We ran HSE06 on F4HgSr [P4/mmm, No. 123] (remark: doubtful: it includes the strain energy of another functional's geometry) and found that its energy relative to the composition-weighted average of SrF2 and HgF2 in their Fm-3m forms is 7.714 meV atom⁻¹.
When F8HgSr3 [Pm-3m, No. 221] is calculated with HSE06 (remark: doubtful: it includes the strain energy of another functional's geometry), the energy relative to the composition-weighted average of SrF2 and HgF2 in their Fm-3m forms is 6.434 meV atom⁻¹.